Computed values

r²SCAN run on amorphous In₂O₃ (a-In₂O₃), O atom (bonded to 3 In; 3.62 Å from the defect) at an O vacancy holding one H (charge -1; as H on metal; the missing O was bonded to 3 In; nearest metals In at 1.8 Å, In at 1.9 Å, In at 2.2 Å, In at 3.5 Å and In at 3.5 Å) (remark: such values missed their lab check; a learned potential made the glass; it may ionize in a larger cell; metals trap two of the electrons, and in HSE06 such forms are almost never as stable as charge +1; the sign means little, as η is near 1) finished: ¹⁷O quadrupolar coupling constant C_Q = 4.10 MHz, asymmetry parameter of the nuclear quadrupole interaction = 0.97
ωB97M-V/C-PCM//B3LYP-D4 run on rupture of the silicon–oxygen bond of the low-k organosilicate model compound Si(OSiH₃)(CH₃)₂-OSiH₃ by the F⁻ anion in an aqueous medium, 3 further explicit waters, etchant at 1 mol/L, direct path with no adduct (remark: this method missed its lab check; the change with temperature is unreliable; a lower path may exist) finished: log10 of the per-bond transition state theory rate in s⁻¹ at 80 °C in 1 M etchant = -8.0
RPBE//r²SCAN+rVV10 run on Cr₂O₃(011̄2) at zero adsorbate coverage, reaction Cr* + Hacac(g) → Cr(acac)* + H* (on O) at a top Cr atom (originally bonded to 5 O), 1.32 nm² cell (remark: not checked against measurements) finished: ligand uptake energy (negative = exothermic) = -0.68 eV
r²SCAN molecular dynamics run on initially bare Ru(0001), then modified (added Cl: 1.3 per nm²), recoil ejection of Cl from the surface, kick along the outward normal to the Cl atom, which has 3 Cl-Ru bonds to the surface and is outermost, 0.76 nm² cell at 0 K, one trajectory after a recoil of 4.048 eV finished: kinetic energy of the chlorine atom's motion normal to the surface at 12.99 fs into the trajectory = 3.26 eV, kinetic energy of the chlorine atom's motion normal to the surface at 24.35 fs into the trajectory = 2.38 eV, kinetic energy of the chlorine atom's motion normal to the surface at 40.87 fs into the trajectory = 1.49 eV, kinetic energy of the chlorine atom's motion normal to the surface at 62 fs into the trajectory = 0.89 eV, kinetic energy of the chlorine atom's motion normal to the surface at 83.69 fs into the trajectory = 0.62 eV
RPBE on r²SCAN geometries run on Cu_Ta substitutional defect in amorphous Ta₃₆Si₁₄N₅₀, mean over sites (remark: not checked against measurements; a learned potential made the glass; some hops don't start from their lowest state; the glass settled further at some sites; only 1 site gave a value; sites were chosen for an easy hop of the host's atom) finished: migration energy for exchange with a neighbouring Ta vacancy = 0.08 eV
RPBE run on SiO₂ (#152), α-quartz structure, in shear on (0001) along [-12-10], other stresses relaxed (remark: the structure may change to another form before the highest stress; the indices depend on the axes' setting, which may be turned 180° about c from the usual one; past the first instability in r2SCAN) finished: Cauchy shear stress τ under 25.1% shear deformation = 14.7 GPa, Cauchy shear stress τ under 25.7% shear deformation = 14.9 GPa, Cauchy shear stress τ under 26.2% shear deformation = 15.1 GPa, Cauchy shear stress τ under 26.7% shear deformation = 15.2 GPa, Cauchy shear stress τ under 27.1% shear deformation = 15.1 GPa, Cauchy shear stress τ under 28% shear deformation = 15.0 GPa
r²SCAN+rVV10//rev-vdW-DF2 run on PF₂ adsorbate on IrSi(011) with Si termination, indexed with axes b < a < c (remark: the same calculation in rev-vdW-DF2 missed its lab check) finished: formation energy referenced to gas-phase HF, PH₃ and H₂ = -2.52 eV
r²SCAN run on La₃Sn₇ (#65), r2SCAN structure, axes a < c < b finished: ρ₀λ product along a (constant mean free path approximation) = 20.0 ×10⁻¹⁶ Ω m², ρ₀λ product along b (constant mean free path approximation) = 31.7 ×10⁻¹⁶ Ω m², ρ₀λ product along c (constant mean free path approximation) = 23.7 ×10⁻¹⁶ Ω m², ratio λ/⟨σ⟩ of mean free path to direction-averaged conductivity (constant λ) = 24.2 ×10⁻¹⁶ Ω m²
rev-vdW-DF2//r²SCAN+rVV10 run on β-Si3N4(0001) with 6.0 NH2 and 6.0 NH per nm², reaction N-InMe2* + NH3 + NH3 → N-InMe(NH2)* + CH4 + NH3 (co-reactant's ligand exchange; following N-H* + InMe3 → N-InMe2* + CH4; the grafted In is bonded to one N and two NH2 of the surface), 1.50 nm² cell (remark: r2SCAN+rVV10 missed its lab check on barriers) finished: activation energy with respect to the adsorbed reactant = 1.35 eV, ETS relative to separated reactants = 0.61 eV, activation energy of the reverse reaction starting from the adsorbed products = 1.78 eV
ωB97M-V/SMD//B3LYP-D4 with 12 explicit outer waters plus a DLPNO-CCSD(T) correction found without them run on formation of [AlCl₂(H₂O)₄]⁺ from [AlCl(H₂O)₅]²⁺ and Cl⁻ in water with loss of H₂O (remark: the same calculation in ωB97M-V/SMD missed its lab check; the method's mean absolute error on like measurements is 2.3 log units; a structure keeps a stray imaginary mode) finished: base-10 logarithm of the binding constant K at 25 °C = -4.8
transition-state theory on rev-vdW-DF2//r²SCAN+rVV10 run on clean (100)-oriented TiN surface, reaction Mo(NMe2)4 → C8H23MoN4* + H* (by C-H scission, on the surface's metal atoms; Mo(NMe2)4 = tetrakis(dimethylamido)molybdenum) at a full inhibitor layer of bis(dimethylamino)dimethylsilane (bound by SiMe2(NMe2)2 → SiC4H12N* + C2H6N*; 1.1 per nm²), less one molecule per cell,, 1.78 nm² cell, gas at 10 Pa (remark: not checked against measurements; with estimated vibrations) finished: log₁₀ of the net reaction rate per surface site (s⁻¹) at 150 °C, side reactions ignored = -13.0, log₁₀ of the net reaction rate per surface site (s⁻¹) at 250 °C, side reactions ignored = -8.0, log₁₀ of the net reaction rate per surface site (s⁻¹) at 350 °C, side reactions ignored = -4.7
rev-vdW-DF2 run on Mo(PF₂)₂(PF₃) on Mo(110) (remark: a ligand is bound by another atom than usual; some starts fell apart, so it may be short-lived) finished: net atoms-in-molecules (AIM) charge of the adsorbate = -1.37 e, adsorption-induced work function shift Δφ for a surface area of 1.75 nm² per adsorbate = 0.46 eV, maximum harmonic vibrational wavenumber of the adsorbate = 782 cm-1
r²SCAN-D4//ωB97X-D3(BJ) run on gas-phase dissociation SnMe3(NEt2) → SnMe3 + NEt2 (remark: not checked against measurements) finished: 0 K bond dissociation energy = 2.39 eV
detailed balance with unit sticking on optB88-vdW//rev-vdW-DF2 run on CH₃NCH₂ on the Al/Sc-terminated (111) surface of Al₃Sc (remark: the same calculation in rev-vdW-DF2 missed its lab check on binding energies) finished: log10 of the thermal desorption rate constant k_des in s⁻¹ at 200 °C = -3.7, log10 of the thermal desorption rate constant k_des in s⁻¹ at 300 °C = 0.0, log10 of the thermal desorption rate constant k_des in s⁻¹ at 400 °C = 2.6
ωB97M-V//ωB97X-D3(BJ) run on Ga⁻ production from gas-phase GaS by electron attachment with S atom loss (remark: not checked against measurements; an atom's spin-orbit lowering may be too small) finished: thermochemical reaction threshold ΔE(0 K) = 3.33 eV
RPBE-D3//r²SCAN+rVV10 run on SiH(NMe2)3 adsorbed on bare bixbyite Y2O3(111), coverage 0.52 per nm², intact (remark: not checked against measurements; at best metastable, as a reacted form is lower in r2SCAN+rVV10) finished: adsorption energy (negative if bound) = -1.47 eV
HSE06 (partly with r²SCAN force constants) + T-matrix and Boltzmann transport run on ZnInGaO₄ (#160), P-for-O substitution, ordered model, (3 Ga + 1 Zn)-coordinated O site, charge +1, P relaxed off the site, no free-carrier scattering, 1e20 defects/cm³ (remark: the same calculation in r2SCAN missed its lab check on dopants that give free carriers; the defect's scattering is probably a little low; the real, disordered material conducts heat much less well) finished: mean phonon relaxation rate due to defect scattering at 0.5 THz = 0.047 ns⁻¹, mean phonon relaxation rate due to defect scattering at 1 THz = 0.98 ns⁻¹, mean phonon relaxation rate due to defect scattering at 1.5 THz = 8.0 ns⁻¹, mean phonon relaxation rate due to defect scattering at 2 THz = 60 ns⁻¹, mean phonon relaxation rate due to defect scattering at 3 THz = 77 ns⁻¹, mean phonon relaxation rate due to defect scattering at 4 THz = 120 ns⁻¹
PBE0-D3(BJ)//ωB97X-D3(BJ) run on gas-phase dissociative electron attachment e⁻ + Ta(NMe2)5 → Ta(NMe2)4⁻ + NMe2 (remark: not checked against measurements) finished: thermochemical reaction threshold ΔE(0 K) = 3.21 eV
RPBE on r²SCAN+rVV10 geometries run on a shorted capacitor of polar (Pca21) HfO2 (001) between B-ended ZrB2(0001) electrodes, 8 cation planes thick, AlB2-type ZrB2 strained to fit the film, abrupt single-domain model, polarization counted from cubic fluorite (remark: not checked against measurements) finished: out-of-plane electric field Ez inside the film (negative if antiparallel to P) = 4.1 MV/cm
scalar-relativistic r²SCAN run on an isolated pair of neutral Kr and Xe atoms, lowest electronic state found finished: gap from the lowest to the next electron configuration found with the atoms 1.6 Å apart = 0.56 eV
PBEsol on r²SCAN geometries run on Ta₂AlC (#194), Co-for-C substitution (remark: not checked against measurements) finished: dissolution energy of Co with bulk Co and diamond as reference states = 4.75 eV
B2GP-PLYP-D3(BJ)//ωB97X-D3(BJ) run on gaseous ZnPh2, name: diphenylzinc (remark: not checked against measurements; the ion is at best metastable) finished: adiabatic EA = -0.05 eV, vertical detachment energy (VDE) of the anion = 0.90 eV
GGA-PBEsol run on Ti-substituted HfO₂ (monoclinic, P21/c) with a Ti cation fraction of 6.25%, clamped to the polar phase's (001) plane at -1% biaxial strain, in its own lowest orientation, one quasi-random Hf30Ti2O64 cell (remark: not checked against measurements) finished: computed energy band gap (counting any defect levels) = 3.08 eV
transition-state theory on ωB97M-V//PBE0-D3(BJ) run on gas-phase reaction Rh(iPr-amd)(cod) + H2 → RhH(cod) + HiPr-amd, cod: 1,5-cyclooctadiene, iPr-amd: N,N'-diisopropylacetamidinato (remark: not checked against measurements; the saddle lies below the separated products; oxidative addition wasn't searched) finished: log10 of the pseudo-first-order rate constant in s⁻¹ at 100 Pa of co-reactant and 200 °C = -4.9, log10 of the pseudo-first-order rate constant in s⁻¹ at 100 Pa of co-reactant and 300 °C = -3.4, log10 of the pseudo-first-order rate constant in s⁻¹ at 100 Pa of co-reactant and 400 °C = -2.4
transition-state theory on RPBE//r²SCAN+rVV10 run on H-covered 4H-SiC(0001) with bilayer steps, apart from the reacting sites, reaction SiH2Cl* + H* → SiH2* + HCl(g) (elimination from an adsorbed fragment; the group's Cl leaves with the other site's H) at an atom of a step's edge and the lower terrace's nearest (C-SiH2Cl and Si-H), 2.62 nm² cell (remark: not checked against measurements; the reference surface relaxed to a lower form) finished: log₁₀ of the first-order rate constant for barrier crossing at 1100 °C, in s⁻¹ = 5.5, log₁₀ of the first-order rate constant for barrier crossing at 1350 °C, in s⁻¹ = 6.8, log₁₀ of the first-order rate constant for barrier crossing at 1600 °C, in s⁻¹ = 7.7
HSE06 on r²SCAN+rVV10 geometries run on h-BN-like AlN with 16.7% Gd substitution on the cation sublattice, layers constrained to be planar, clamped to the wurtzite phase's (0001) plane at -1% biaxial strain, one quasi-random Al40Gd8N48 cell (remark: this method missed its lab check; 4f levels left out) finished: computed energy band gap (counting any defect levels) = 3.40 eV
r²SCAN+rVV10//rev-vdW-DF2 run on 3R-ZrCl₂ (remark: on a k-mesh that can miss the band edges) finished: computed energy band gap = 1.06 eV
rev-vdW-DF2 run on vdW heterojunction of 1L SnS₂ on 1L GaSe with antiparallel AbbA-CbA stacking order, sites lettered from the bottom, anions in capitals, strained to a common lattice (remark: not checked against measurements; sensitive to the choice of valence shells) finished: relative energy ΔE referenced to AbbA BaC stacking = -4.36 meV per unit cell, interlayer spacing d (between the facing atomic planes) = 3.028 Å
HSE run on wurtzite AlN with Li on 8.33% of the cation sites and Si on 16.7% of the cation sites, stress-free, one quasi-random Al36Si8Li4N48 cell (remark: not checked against measurements) finished: a = 3.083 Å, c lattice parameter = 4.943 Å
r²SCAN+rVV10 run on bare C54-phase TiSi₂(001), reaction Ru(chd)(CO)3 → C9H7O3Ru* + H* (by C-H scission; Ru(chd)(CO)3 = tricarbonyl(1,3-cyclohexadiene)ruthenium), 1.57 nm² cell (remark: the slab has a lower form) finished: C–H separation at the saddle point for the bond that breaks = 1.74 Å, lower bound on the magnitude of the imaginary vibrational frequency at the transition state = 336 cm-1
r²SCAN run on fcc Rh, interstitial He (Heᵢ) diffusion, path: the lowest for long-range travel finished: diffusion barrier = 0.13 eV
transition-state theory on rev-vdW-DF2//r²SCAN+rVV10 run on amorphous TiO2 with 4.1 OH per nm², HfCl4 adsorbed on a full inhibitor layer of pyridine (bound by pyridine + H* → C5H6N*; 1.4 per nm²), less one molecule per cell,, 1.46 nm² cell, gas at 10 Pa (remark: not checked against measurements; one patch of a glass that a learned potential made; with estimated vibrations) finished: log10 of the equilibrium fractional coverage by the intact molecule at 250 °C, ignoring reactions = 0.0